crystal  symmetry  system  functional  remark  result  measured
La2CoZrO6  P4/mmm  -  TPSS  -  magnetization M 0.1 μB per atom  -
CdHgSSe  P3m1, no. 156  -  DFT-PBEsol  without LO-TO splitting  top zone-centre optical mode 250 cm-1  -
TaNbMo2Co8  P3m1, no. 156  -  MACE-MPA-0 (machine-learned potential)  -  G_Hill 86.02 GPa; VRH Young's modulus 228.3 GPa; elastic stiffness constant C11 347.1 GPa; elastic stiffness constant C12 159.9 GPa; elastic stiffness constant C13 158.4 GPa; elastic stiffness constant C33 333.0 GPa  -
SnBiSbTe4  -  freestanding sheet  DFT-PBEsol  -  calculated lowest direct bandgap 0.814 eV  -
Mo3ReS5Se3  Cm  -1.2% biaxial strain in the (100) plane  PBE+D3(BJ)  -  lattice constant a 25.42 angstrom; b 3.135 angstrom; c-axis lattice parameter 5.447 angstrom; density 6.822 g/cc; ⟨dNN⟩ 2.419 angstrom; minimum distance from Mo to its nearest neighbors 2.391 angstrom  -
Zr2Si3O10  C2  -  MACE-MPA-0 (machine-learned potential)  without LO-TO splitting  top zone-centre optical mode 1025 cm-1  -
hexagonal germanium(IV) oxide  -  -  PBE0  -  calculated VBM–CBM gap 5.8 eV  band gap = 6.6 eV (hexagonal, quartz type)
AlBi2FeO6  R3, no. 146  -  DFT-PBEsol  doubtful  CBM effective mass 5.44 mₑ  -